Computed values

formula; space group; system; method; remark; result
MnFe2Ni3; P4/mmm; -; DFT (PBEsol); -; "lattice constant a 2.446 Å; lattice constant c 10.68 Å; density 8.914 g/cm³; mean distance to the nearest neighbour 2.446 Å; shortest distance between two atoms 2.446 Å"
orthorhombic Tl2Au4S3; No. 59; Ni atom occupying an Au lattice site (site 2 of 2), 1 in 16; HSE06 hybrid DFT; doubtful: it includes the strain energy of another functional's geometry; substitution energy -0.14 eV